Calculated properties

NpLi3S4 in No. 47 by r2SCAN meta-GGA (remark: doubtful: it includes the strain energy of another functional's geometry) → energy relative to the Fmmm order 99.88 meV/atom
CdFeMn in No. 62 by N12 → density of states within about 0.4 eV of the Fermi level 1.051 states/eV per atom, spin polarisation near the Fermi level -32.46 %, largest spin moment on one atom 3.020 μB
WZrGe in No. 129 by RPA@r2SCAN → energy of formation -0.47 eV/atom
Pb2GeO4 in No. 14 by GGA-PBEsol → hole mass (harmonic mean over directions) 1.736 m_e
InPd2Te in No. 187 by r2SCAN meta-GGA → energy of formation -0.47 eV/atom
BiCs2SbO4 in No. 5 by HSE06 hybrid DFT → theoretical smallest direct gap 3.313 eV, hole mass (harmonic mean over directions) 3.405 m_e
Ti2MoSe2Te4 in P3m1 by rVV10 → theoretical band gap 0.00 eV
IBr3 in No. 2, at 3 GPa by rev-vdW-DF2 (remark: doubtful) → mean electron mass 0.22 m_e
Ag2Al in Immm by r2SCAN meta-GGA → lattice constant a 2.932 Å, lattice constant b 3.823 Å, lattice constant c 8.763 Å, density 8.205 g/cm³, mean distance to the nearest neighbour 2.791 Å; vs lab value: Ag2Al (Mg type (hP2), P63/mmc): density = 8.12 g/cm³
VSe2 in No. 164, ferromagnetic (0001) planes stacked antiferromagnetically by vdW-DF-C09 (remark: doubtful: it includes the strain energy of another functional's geometry) → energy relative to the ferromagnetic start -0.04 meV per V atom
Y2RePt3Si4 in P-4m2 by r2SCAN meta-GGA → volume 17.1 Å³/atom
InCo2 in No. 194 by GGA-PBEsol → volume 13.4 Å³/atom
GaInPSb in No. 156 by GGA-PBEsol → shear modulus (Hill average) 30.56 GPa, Young's modulus (Hill average) 78.00 GPa, elastic constant C11 103.7 GPa, elastic constant C12 40.79 GPa, elastic constant C13 27.67 GPa, elastic constant C33 123.5 GPa
Pt3Co4 in No. 139 by DFT-LDA → net moment 1.10 μB/atom
CuBa2F6 in No. 139 by SevenNet-0 (machine-learned potential) → energy of formation -3.08 eV/atom
Pd2RuW2Si4 in No. 156 by r2SCAN+rVV10 → energy of formation 0.04 eV/atom
La3Li2Sn2 in Immm, on the lattice of La3Zn2Sn2 by GGA-PBEsol → density of states within about 0.2 eV of the Fermi level 1.099 states/eV per atom
BiSbSe3 in No. 11 by HSE06 hybrid DFT (remark: doubtful) → mean electron mass 0.15 m_e
GaIn3P3Sb in No. 8 by HSE06 hybrid DFT → theoretical smallest direct gap 0.273 eV
PdPtCu4Zn6 in I4/mmm by HISS → density of states within about 0.4 eV of the Fermi level 0.240 states/eV per atom
Au2Mo3 in No. 139 by r2SCAN+SOC → energy of formation 0.18 eV/atom
Zn3Hg2SnTe6 in No. 5 by GGA-PBEsol → lattice constant a 7.223 Å, lattice constant b 12.48 Å, lattice constant c 7.211 Å, density 8.043 g/cm³, mean distance to the nearest neighbour 2.856 Å, β of the conventional cell 109.7 °
Cr10WMn in No. 2 by GGA-PBEsol → elastic Debye temperature 556.6 K
Al2Pt4La in No. 139 by MACE-MPA-0 (machine-learned potential) → energy of formation -0.94 eV/atom